Simulation summary

Calculations on K5AuAs2 (R-3m, #166) with DFT (r2SCAN) (remark: without LO-TO splitting) yield a maximum zone-center phonon frequency (no LO-TO splitting) of 193 cm^-1.
Calculations on TiMoSi (P4/nmm, #129) with PET-OMat-S (machine-learned potential) (remark: without LO-TO splitting) yield a maximum zone-center phonon frequency (no LO-TO splitting) of 380 cm^-1.
Calculations on NaLuO2 (P6_3/mmc, #194) with DFT (r2SCAN) (remark: without LO-TO splitting) yield a maximum zone-center phonon frequency (no LO-TO splitting) of 519 cm^-1.
With hybrid DFT (HSE06), we obtain for Sr2Sc2O5 (C2/m, #12) (remark: without LO-TO splitting) a maximum zone-center phonon frequency (no LO-TO splitting) of 615 cm^-1.
Calculations on YZr2N3 (I4/mmm, #139) with SevenNet-0 (machine-learned potential) (remark: without LO-TO splitting) yield a maximum zone-center phonon frequency (no LO-TO splitting) of 464 cm^-1.
Calculations on FrKF2 (R-3m, #166) ((0001) in-plane biaxial strain of -3.6%, no out-of-plane cell relaxation) with DFT (r2SCAN) (remark: without LO-TO splitting) yield a maximum zone-center phonon frequency (no LO-TO splitting) of 266 cm^-1.
With SOGGA, we obtain for Ba2Se3 (I4_1md, #109) (remark: without LO-TO splitting) a maximum zone-center phonon frequency (no LO-TO splitting) of 252 cm^-1.
With PET-MAD-S 1.6 (machine-learned potential), we obtain for W6PtAl (Pm-3, #200) (remark: without LO-TO splitting) a maximum zone-center phonon frequency (no LO-TO splitting) of 334 cm^-1.